Calculated properties

r2SCAN+SOC run on B2 WMo (Pm-3m), neutral Mo vacancy, 32-atom cell finished: average DOS within approximately ±0.4 eV of the Fermi level = 0.459 states/eV per atom
rev-vdW-DF2 run on RhPt3Pd3 (R-3) finished: average DOS within approximately ±0.4 eV of the Fermi level = 1.618 states/eV per atom
r²SCAN run on TaWSi4 (C2/m), Sb substituting for Si (next to 5 Si, 4 Ta and 1 W), 1 in 24 finished: average DOS within approximately ±0.4 eV of the Fermi level = 0.228 states/eV per atom
r²SCAN run on V11Ru (C2/m, no. 12), Ta(V) (site 3 of 5), 1 in every 22 substituted finished: average DOS within approximately ±0.4 eV of the Fermi level = 1.246 states/eV per atom